DFT results

According to r2SCAN, Bi grain-boundary diffusion in fcc Ir along the Σ5 (210)[001] symmetric tilt boundary (remark: this method missed its lab check) has an energy of the substitutional Bi above the most stable state of Bi there of 0.41 eV, an energy of the pair of substitutional Bi and a vacancy on Ir sites above the most stable state of Bi there of 0.00 eV and an energy of the Bi interstitial or interstitialcy above the most stable state of Bi there of 2.23 eV. At the r2SCAN level, Bi diffusion along the coincidence interface of Rh(111) with O-terminated α-quartz SiO2(0001) (matched at 13:4 surface cells, rotated by 13.9°, SiO2 strained by -1.5% and -1.5%) (remark: this method missed its lab check; an idealized interface) shows an energy of the substitutional Bi above the most stable state of Bi there of 0.06 eV and an energy of the pair of substitutional Bi and a vacancy on Rh sites above the most stable state of Bi there of 0.00 eV.